DFT results

We ran r²SCAN on ZrAl2ZnN4 (Pm) (remark: doubtful) and found that its hole mass (harmonic mean over directions) is 3.309 m_e.

We ran PET-OMat-S (machine-learned potential) on SnMgPb2Te4 (P4mm) (using the Pb2CdSnTe4 cell parameters) and found that its lowest optical phonon at the zone centre (negative if imaginary) is -63.75 cm⁻¹.

We ran r2SCAN+SOC on Ir2TaHf (Pm) and found that its volume is 17.1 Å³/atom.

We ran PBEsol+U+SOC on InGd2 (P6_3/mmc) and found that its net magnetic moment is 5.05 μB/atom.

We ran PET-MAD-S 1.6 (machine-learned potential) on HfZnF6 (R-3) and found that its elastic constant C44 is 30.60 GPa, its Poisson's ratio (Hill average) is 0.017, its longitudinal speed of sound in a polycrystal is 2.853 km/s, its transverse speed of sound in a polycrystal is 2.000 km/s and its elastic Debye temperature is 266.0 K.

When Cd6S5Se (Pmm2) is calculated with PBEsol, the bulk modulus is 60 GPa.

We ran WC on MoAgNi2 (I-4m2) and found that its density of states within about 0.2 eV of the Fermi level is 1.027 states/eV per atom and its mean Fermi velocity is 2.298 10⁵ m/s.

We ran evGW0@r2SCAN on Zn2Mg3O5 (I4/mmm) (at p = 12 GPa) and found that its computed smallest direct gap is 6.389 eV.

When CuAgAsO4 (I-4) (+4.5% shear deformation between [100] and [001]) is calculated with rev-vdW-DF2, the computed band gap is 0.00 eV.

We ran SCAN+rVV10 on NiFe5 (P4/mmm) (-3% strain applied along the [001] axis) (remark: not the ground state) and found that its density of states within about 0.2 eV of the Fermi level is 0.758 states/eV per atom, its spin polarisation near the Fermi level is -63.84 % and its largest spin moment on one atom is 2.819 μB.

We ran PBEsol on SnZnCu2Se2S2 (Pmn2_1) and found that its volume is 21.0 Å³/atom.

When La4AsTe3 (Cmmm) is calculated with HSE03, the computed band gap is 0.00 eV.

We ran HSE06+BSE on Mg2AlIn3O8 (R-3m) and found that its refractive index at 589 nm with excitons is 1.958.

When Mn3Ru (Pm-3m) is calculated with PBEsol (remark: doubtful), the elastic constant C44 is 206.6 GPa, the Poisson's ratio (Hill average) is 0.280, the longitudinal speed of sound in a polycrystal is 7.333 km/s, the transverse speed of sound in a polycrystal is 4.056 km/s and the elastic Debye temperature is 601.4 K.

We ran HSE06+D3(BJ) on Ti2Zr2Se7S (Cm) (remark: doubtful: the cell and its end members may not have kept one structure) and found that its energy of mixing from ZrTiS4 and ZrTiSe4 in the P2/m structure is 2.449 meV/atom.

We ran LDA on GaAuV (P-62m) (using the VIrGa cell parameters) and found that its density of states within about 0.2 eV of the Fermi level is 1.281 states/eV per atom, its largest spin moment on one atom is 0.001 μB and its spin polarisation near the Fermi level is 21.94 %.